When CoPd2HfO6 (space group P-1) is calculated with r2SCAN+U, the net magnetization is 0.00 μB per atom.
When Fe5AsN4 (space group P-3m1, No. 164) is calculated with r2SCAN+rVV10, the density is 5.75 g/cm3, the E_compound − E_competing phases is 156 meV per atom, the cohesive energy is 4.71 eV per atom and the density of states at the Fermi level is 0.34 per eV per atom.
When Fe4Nb4TaGe4 (space group I4/m, No. 87) is calculated with r2SCAN meta-GGA, the density is 9.02 g/cm3, the E_compound − E_competing phases is 15 meV per atom, the cohesive energy is 5.58 eV per atom and the density of states at the Fermi level is 0.42 per eV per atom.
We ran r2SCAN meta-GGA on a (310) slab of SnTl2GeTe4 (space group I-42m, No. 121) and found that its specific surface energy is 0.17 J/m^2.
We ran r2SCAN+rVV10 on Cr2InBS6 (space group R-3, No. 148) and found that its V/N is 18.2 Å^3/atom.
We ran r2SCAN+rVV10 on CdMgS2 (space group Pna2_1, No. 33) and found that its elastic shear modulus is 18 GPa and its E-modulus is 49 GPa.
When Ru2Fe2Na2O9 (space group P-3c1, No. 165) is calculated with r2SCAN meta-GGA, the incompressibility is 151 GPa.
We ran GGA-PBEsol on Al6Co7 (space group I4/mmm, No. 139) and found that its E_form is -0.54 eV per atom.
We ran r2SCAN+U on Ti2O3 (space group I-42d) and found that its maximum atomic magnetic moment μ_max is 0.71 Bohr magnetons, its magnetic polarization J is 0.42 T and its ferromagnetic stabilization energy relative to the lowest competing magnetic order is 11 meV per magnetic atom.
We ran AFQMC on cohesion (with the RPA's size correction) on AuKSe2 (space group P4/mbm, No. 127) and found that its AFQMC cohesive energy is 3.04 eV per atom and its relative correlation contribution to the cohesive energy is 57 %.
When ZnMg2O3 (space group Imm2, No. 44) is calculated with r2SCAN meta-GGA, the density is 3.79 g/cm3 and the cohesive energy is 4.67 eV per atom.
We ran r2SCAN+U on Mg4VO5 (space group I4/mmm) and found that its E_form is -2.85 eV per atom.
We ran r2SCAN meta-GGA on a (311) slab of spinel V3O4 (remark: may be polar) and found that its specific surface energy is 1.61 J/m^2.
When the (001) surface of GaV4O10 (space group C2/m) is calculated with r2SCAN meta-GGA, the specific surface energy is 0.16 J/m^2.
When TiHf2C3 (space group P-3m1, No. 164) is calculated with r2SCAN meta-GGA, the elastic shear modulus is 189 GPa and the E-modulus is 453 GPa.
We ran r2SCAN meta-GGA on Si2O3 (space group R-3c, No. 167) and found that its V/N is 15.3 Å^3/atom.
We ran r2SCAN meta-GGA on Nb10Ge7 (space group P-31m, No. 162) and found that its V/N is 16.7 Å^3/atom.
We ran r2SCAN meta-GGA on Mn2Al9 (space group C2/m) and found that its net magnetization is 0.00 μB per atom.
We ran r2SCAN+rVV10 on Bi3Cu3Ni2 (space group Cmcm, No. 63) and found that its computed energy band gap is 0.00 eV.
We ran r2SCAN+rVV10 on AlSn3Sb3 (space group P3m1) and found that its E_form is -0.06 eV per atom.
We ran PET-MAD, harmonic, on a structure that the potential relaxed and DFT didn't on Au2GaSi2 (space group P21/m) and found that its MLIP-predicted lowest ω_opt(Γ) (< 0 if imaginary) is 9 cm-1, its highest Γ-point phonon frequency without LO-TO splitting (machine-learning potential) is 527 cm-1, its lowest phonon frequency at cell-doubling wavevectors from a machine-learning potential (negative if imaginary) is 4 cm-1, its MLIP minimum phonon frequency ω_min (negative if imaginary, otherwise 0) is 0 cm-1, its upper limit of the phonon spectrum predicted by an ML potential is 527 cm-1 and its average phonon frequency from a machine-learning interatomic potential is 193 cm-1.
When MoCrSc2N4 (space group C2, No. 5) is calculated with r2SCAN meta-GGA, the incompressibility is 237 GPa.
When the (212) surface of ScCoPd2 (space group P4/mmm) is calculated with GGA-PBEsol, the work function φ is 4.15 eV.
We ran r2SCAN+U on a (001) slab of FeAgF5 (space group C2/c, No. 15) (remark: may be polar) and found that its specific surface energy is 0.53 J/m^2.